AuPd2In2 (space group I4mm, No. 107) was studied in r2SCAN meta-GGA, where its density equals 11.45 g/cm³, its mean distance to the nearest neighbour equals 2.703 Å, its lattice constant a equals 3.619 Å, its lattice constant c equals 14.16 Å and its mean distance from the Pd site to its 9 nearest neighbours equals 2.864 Å.